Computed values

DFT (r2SCAN) gives Na_i at the Cd-core interstitial-type Frank partial in cubic CdTe (#216) (Burgers vector 1/3⟨111⟩, line along ⟨110⟩, fault plane (111), lowest core structure found, one defect per 18.5 Å of line) a shortest interatomic distance from Na in the bulk crystal (charge state +1) of 3.07 angstrom and a Löwdin atomic charge on Na in the bulk (q = +1) of 0.57 e.